Simulation summary

the gas-phase dissociative ionization e⁻ + SbH2(NMe2) → SbH(NMe2)⁺ + H + 2 e⁻ was studied in B2GP-PLYP-D3(BJ)//ωB97X-D3(BJ) (remark: not checked against measurements), where its thermodynamic threshold (T = 0 K) equals 9.19 eV.

Within PBE0-D3(BJ)//ωB97X-D3(BJ), the gas-phase dissociative ionization e⁻ + SiClBr3 → SiBr3 + Cl⁺ + 2 e⁻ (remark: not checked against measurements) is found to have a thermodynamic threshold (T = 0 K) of 17.35 eV.

the gas-phase dissociative ionization e⁻ + Hf(NMe2)2(OH) → Hf(NMe2)2 + OH⁺ + 2 e⁻ was studied in r²SCAN-D4//ωB97X-D3(BJ) (remark: not checked against measurements), where its thermodynamic threshold (T = 0 K) equals 18.71 eV.

Within PBE0-D3(BJ)//ωB97X-D3(BJ), the gas-phase dissociative ionization e⁻ + Me2S → CH3SCH2⁺ + H + 2 e⁻ (parent molecule: dimethyl sulfide) (remark: not checked against measurements) is found to have a thermodynamic threshold (T = 0 K) of 10.90 eV.

Within r²SCAN-D4//ωB97X-D3(BJ), the gas-phase dissociative ionization e⁻ + SiMe2(OSiMe3)2 → CH3Si(O)(CH3)OSi(CH3)3⁺ (rearranged) + SiMe3 + 2 e⁻ (parent molecule: octamethyltrisiloxane) (remark: not checked against measurements) is found to have a thermodynamic threshold (T = 0 K) of 11.50 eV.

the gas-phase dissociative ionization e⁻ + AlCl(NMe2)2 → AlCl(NMe2)⁺ + NMe2 + 2 e⁻ was studied in B2GP-PLYP-D3(BJ)//ωB97X-D3(BJ) (remark: not checked against measurements), where its thermodynamic threshold (T = 0 K) equals 10.95 eV.

Within r²SCAN-D4//ωB97X-D3(BJ), the gas-phase dissociative ionization e⁻ + Ge(OMe)2 → Ge(OMe) + OCH3⁺ (rearranged) + 2 e⁻ (remark: not checked against measurements) is found to have a thermodynamic threshold (T = 0 K) of 11.22 eV.

Within ωB97M-V//ωB97X-D3(BJ), the gas-phase dissociative electron attachment e⁻ + TaF4(OH) → TaF4 + OH⁻ (remark: not checked against measurements) is found to have a thermodynamic threshold (T = 0 K) of 3.27 eV.